Calculated properties

## tetragonal germanium disulfide (#122)
DFT-HSE06 results
calculated lowest direct bandgap: 3.85 eV

## BaMgS2 (P212121)
DFT-HSE06 results
calculated lowest direct bandgap: 4.24 eV

## tetragonal AgBa2IO6 (#87)
DFT-HSE06 results
calculated lowest direct bandgap: 1.88 eV

## tetragonal lithium iron antimonide Li3FeSb2 (#122)
DFT-r2SCAN results
calculated lowest direct bandgap: 0.72 eV

## orthorhombic Lu2O2(SeO3) (#36)
DFT-HSE06 results
calculated lowest direct bandgap: 5.54 eV

## LiPdRuF6 (P312)
DFT-HSE06 results
calculated lowest direct bandgap: 2.48 eV

## trigonal HfSeS (#156)
DFT-HSE06 results
calculated lowest direct bandgap: 2.45 eV

## RbGeH3 (Pnma)
DFT-HSE06 results
calculated lowest direct bandgap: 3.33 eV

## tetragonal lithium zinc gallium phosphide LiZnGaP2 (#115)
DFT-HSE06 results
calculated lowest direct bandgap: 1.69 eV

## BaAu2SnS4 (I222)
HSEsol results
calculated lowest direct bandgap: 1.90 eV
calculated energy gap including spin-orbit interaction: 1.47 eV
crystal density: 6.27 g/cc
energy relative to competing phases: 18 meV atom⁻¹
measured: BaAu2SnS4 (C2221): density = 6.418 g/cm³ (X-ray density)

## monoclinic Bi2Si2O7 (#12)
DFT-HSE06 results
calculated lowest direct bandgap: 3.54 eV

## monoclinic lithium osmium oxide LiOsO4 (#12)
DFT-HSE06 results
calculated lowest direct bandgap: 2.09 eV